Calculated properties

According to SOGGA, tetragonal O4 Pb1 Zr1(1 1 0) in I41/a (t_film = 3.7 Å) has an E_vac − E_VBM of 6.55 eV.